First-principles data

With transition-state theory on optB88-vdW//r2SCAN+rVV10, we obtain for the reaction Ta(NMe2)5 → Ta(NMe2)4* + NMe2* (Ta(NMe2)5 = pentakis(dimethylamido)tantalum) on bare (111) face of copper (lateral cell area 0.88 nm², under 10 Pa of gas) (remark: r2SCAN+rVV10 missed its lab check on sticking probabilities; crowded by its periodic images; with estimated vibrations) a log10(k/s⁻¹) from the adsorbed state at 250 °C of -0.6.
With transition-state theory on HSE06-D3(BJ)//r2SCAN+rVV10, we obtain for the reaction O-[C3H9Si]* + MoO2Cl2 → O-MoO2Cl* + [C3H9Si]Cl at a full inhibitor layer of chlorotrimethylsilane (bound by SiMe3Cl + H* → SiC3H9* + HCl; 2.7 per nm²), less one molecule per cell, on a-Al<sub>2</sub>O<sub>3</sub> (7.2 OH/nm²) (lateral cell area 1.11 nm², under 10 Pa of gas) (remark: not checked against measurements; one patch of a glass that a learned potential made; the slab has a lower form; with estimated vibrations) a log10(k/s⁻¹) from the adsorbed state at 400 °C of 1.7.
Calculations on the reaction Ru(tmm)(CO)3 → Ru(tmm)(CO)2* + CO (Ru(tmm)(CO)3 = tricarbonyl(trimethylenemethane)ruthenium) at a full inhibitor layer of bis(dimethylamino)dimethylsilane (bound by SiMe2(NMe2)2 + H* → SiC4H12N* + C2H7N; 3.1 per nm²), less one molecule per cell, on amorphous Ta2O5 with 4.7 OH per nm² (1.27 nm² cell, gas at 10 Pa) with transition-state theory on optB88-vdW//r2SCAN+rVV10 (remark: not checked against measurements; one patch of a glass that a learned potential made; other bonds change too; the slab has a lower form; with estimated vibrations) yield a log10(k/s⁻¹) from the adsorbed state at 250 °C of -3.4.
With transition-state theory on HSE06-D3(BJ)//r2SCAN+rVV10, we obtain for the reaction O-H* + Hf(MeCp)2Me(OMe) → O-Hf(MeCp)2(OMe)* + CH4 (Hf(MeCp)2Me(OMe) = methoxo(methyl)bis(methylcyclopentadienyl)hafnium) at a full inhibitor layer of butanethiol (bound by BuSH + OH* → C4H9S* + H2O; 3.3 per nm²) on a-HfO<sub>2</sub> (6.7 OH/nm²) (lateral cell area 1.19 nm², under 10 Pa of gas) (remark: not checked against measurements; a surface atom is drawn up, over an unknown barrier; an unconfirmed saddle; one patch of a glass that a learned potential made; with estimated vibrations) a log10(k/s⁻¹) from the adsorbed state at 250 °C of -15.1.
Calculations on the reaction Hf(NMe2)4 → Hf(NMe2)3* + NMe2* (Hf(NMe2)4 = tetrakis(dimethylamido)hafnium) at a full inhibitor layer of butylphosphonic acid (bound by BuPO3H2 + OH* → PC4H10O3* + H2O; 5.6 per nm²), less one molecule per cell, on Cu2O(100) with 5.6 bridging OH per nm² (a model of copper's native oxide) (1.43 nm² cell, gas at 10 Pa) with transition-state theory on HSE06-D3(BJ)//r2SCAN+rVV10 (remark: not checked against measurements; from a constrained structure, not a true saddle; the reference layer relaxed to a lower form; with estimated vibrations) yield a log10(k/s⁻¹) from the adsorbed state at 250 °C of -67.5.
Calculations on the reaction AcOH → OAc* + H* (by O-H scission, opening one of the surface's Si-O bonds; AcOH = acetic acid) on methylated amorphous SiO2 (a model of SiOCH), with 2.8 Si-CH3 and 1.4 OH per nm² (1.45 nm² cell, gas at 10 Pa) with transition-state theory on ωB97M-V//r2SCAN+rVV10 (remark: r2SCAN+rVV10 missed its lab check on sticking probabilities; a lower, reacted state exists; one patch of a glass that a learned potential made; the slab may have a lower form; with estimated vibrations) yield a log10(k/s⁻¹) from the adsorbed state at 250 °C of -2.9.
Calculations on the reaction [C8H10N]* + Ru(EtCp)2 → EtCp* + [C8H10N]Ru(EtCp)* (Ru(EtCp)2 = bis(ethylcyclopentadienyl)ruthenium) at a full inhibitor layer of N,N-dimethylaniline (bound by PhNMe2 → C8H10N* + ½ H2; 2.2 per nm²), less one molecule per cell, on TiN (100), bare (lateral cell area 1.78 nm², under 10 Pa of gas) with transition-state theory on optB88-vdW//r2SCAN+rVV10 (remark: not checked against measurements; from a constrained structure, not a true saddle; its electronic state is in doubt; with estimated vibrations) yield a log10(k/s⁻¹) from the adsorbed state at 250 °C of -39.0.
Calculations on the reaction [C2H2N3]* + HfCp(NMe2)3 → NMe2* + [C2H2N3]Hf(C5H5)(NMe2)2 (HfCp(NMe2)3 = (cyclopentadienyl)tris(dimethylamido)hafnium) at a full inhibitor layer of 1,2,4-triazole (bound by triazole + NH2* → C2H2N3* + NH3; 3.4 per nm²) on amorphous Si<sub>3</sub>N<sub>4</sub>, surface groups: 4.3 NH<sub>2</sub>/nm² + 4.3 NH/nm² (lateral cell area 1.16 nm², under 10 Pa of gas) with transition-state theory on HSE06-D3(BJ)//r2SCAN+rVV10 (remark: not checked against measurements; from a constrained structure, not a true saddle; its edge-sharing tetrahedra may be unusually reactive; one patch of a glass that a learned potential made; the slab has a lower form; with estimated vibrations) yield a log10(k/s⁻¹) from the adsorbed state at 250 °C of 2.4.
With transition-state theory on HSE06-D3(BJ)//r2SCAN+rVV10, we obtain for the reaction SiH4 → SiH3* + H* (opening one of the surface's Si-Ge bonds) on H-covered Si<sub>0.5</sub>Ge<sub>0.5</sub>(100)-(2×1) in which both atoms of every dimer carry one H each (lateral cell area 1.22 nm², under 10 Pa of gas) (remark: r2SCAN+rVV10 missed its lab check on sticking probabilities; one random arrangement of the alloy; with estimated vibrations) a log10(k/s⁻¹) from the adsorbed state at 250 °C of -7.9.
Calculations on the reaction [C2H6N]* + HfCp2Cl2 → Cl* + [C2H6N]Hf(C5H5)2Cl (HfCp2Cl2 = dichlorobis(cyclopentadienyl)hafnium) at a full inhibitor layer of bis(dimethylamino)dimethylsilane (bound by SiMe2(NMe2)2 → SiC4H12N* + C2H6N*; 1.3 per nm²) on bare W(110) (1.48 nm² cell, gas at 10 Pa) with transition-state theory on optB88-vdW//r2SCAN+rVV10 (remark: not checked against measurements; from a constrained structure, not a true saddle; with estimated vibrations) yield a log10(k/s⁻¹) from the adsorbed state at 250 °C of -3.4.
Calculations on the reaction HfCp(NMe2)3 → Hf(C5H5)(NMe2)2* + NMe2* (HfCp(NMe2)3 = (cyclopentadienyl)tris(dimethylamido)hafnium) at a full inhibitor layer of (dimethylamino)trimethylsilane (bound by SiMe3(NMe2) → SiC5H14N* + ½ H2; 1.9 per nm²) on bare Ru(0001) (1.57 nm² cell, gas at 10 Pa) with transition-state theory on rev-vdW-DF2//r2SCAN+rVV10 (remark: not checked against measurements; from a constrained structure, not a true saddle; the inhibitors move aside, over an unknown barrier; with estimated vibrations) yield a log10(k/s⁻¹) from the adsorbed state at 250 °C of -7.3.
Calculations on the reaction Si-H* + Ru(tmm)(CO)3 → Si-Ru(CO)3(tmm·H)* (Ru(tmm)(CO)3 = tricarbonyl(trimethylenemethane)ruthenium) at a full inhibitor layer of butylphosphonic acid (bound by BuPO3H2 + H* → PC4H10O3* + H2; 5.1 per nm²), less one molecule per cell, on 2×1-reconstructed Si(100) with both atoms of each dimer terminated by one H apiece (lateral cell area 1.18 nm², under 10 Pa of gas) with transition-state theory on rev-vdW-DF2//r2SCAN+rVV10 (remark: not checked against measurements; a surface atom is drawn up, over an unknown barrier; from a constrained structure, not a true saddle; other bonds change too; with estimated vibrations) yield a log10(k/s⁻¹) from the adsorbed state at 250 °C of -39.5.